Simulation summary

PET-OMat-S (machine-learned potential) predicts that TiCo2Zn3 (space group Cmmm) (remark: without LO-TO splitting) has a highest Γ-point phonon frequency of 305 cm^-1. r2SCAN predicts that ordered PbSe0.5S0.5 (space group P-4m2) (lattice parameters set to Hg2SeS values) has a nearest-neighbor distance averaged over all atoms of 2.597 Å and a mean Pb-site bond distance (CN = 4) of 2.628 Å. HSE06@PBE gives LiTaO3 (space group P4/mbm) a calculated band gap Eg of 4.22 eV. When LiTaO3 (R3c) is measured, the band gap is 4.7 eV. HISS predicts that FePd2Rh (space group I-4m2) has a magnetization M of 1.32 μ_B/atom. MS-B86bl gives Mg4AuCu2Al (space group C2/m) an electronic DOS in a window of about ±0.2 eV centered on the Fermi energy of 0.278 states/eV per atom. LDA gives Mn2NiO8 (space group P-3) (spin spiral, turn angle 120°) a magnetization M of 0.00 μ_B/atom. MEAM (force field) predicts that Mn5Co (space group Pmmm) has a cell volume per atom of 12.2 Å3/atom. LAK gives Sn2Se3Te (space group P3m1) (remark: doubtful: it includes the strain energy of another functional's geometry) a heat of formation of 0.04 eV/atom. HSE06 predicts that CrGa (space group P4/nmm) has a K0 of 168 GPa. HSE06+D3(BJ) gives W3ZrS7Te (space group P3m1) (remark: doubtful: it includes the strain energy of another functional's geometry) a heat of formation of -0.94 eV/atom. PET-OMat-S (machine-learned potential) gives NaAl2S3I (space group Cm) a K0 of 25 GPa. HISS predicts that C20H20S2 (space group P-1) (at 2 GPa) has a calculated band gap Eg of 3.43 eV. rev-vdW-DF2 gives ordered SbGaS0.5Se2.5 (space group P-3m1) (uniaxially strained by +1% along [11-20], zero transverse strain) an electronic DOS in a window of about ±0.2 eV centered on the Fermi energy of 0.184 states/eV per atom, an elastic strain energy of 0.611 meV per atom and a uniaxial normal stress (compression negative) of 0.865 GPa. vdW-DF2 gives RhMnNi2Se8 (space group C2/m) (remark: not the ground state) a magnetization M of 0.21 μ_B/atom. HSE12s predicts that Fe2S3N (space group C2/m) (C2/m ordering, 0% unlike pairs) has a largest on-site spin moment of 1.907 μ_B. WC predicts that CoPt (space group P4/nmm) has a magnetization M of 1.03 μ_B/atom. In the lab, CoPt (tetragonal, P4/mmm) shows a saturation moment per atom of 1.18 μB.